Calculated properties

Task: estimate the r2SCAN shifted to the HSE06 gap result for orthorhombic Ca2HfO4 (space group Pbam).
Answer: static refractive index n(0) 1.90, optical dielectric constant 3.59, RI at 589 nm 1.92, birefringence in the long-wavelength limit 0.040, birefringence at 589 nm 0.043 and Abbe number Vd 47

Q: What does r2SCAN shifted to the HSE06 gap give for Fr2PbF4 (space group I4/mmm)?
A: The static refractive index n(0) is 1.66, the optical dielectric constant is 2.77, the RI at 589 nm is 1.69, the birefringence in the long-wavelength limit is 0.005, the birefringence at 589 nm is 0.009 and the Abbe number Vd is 34.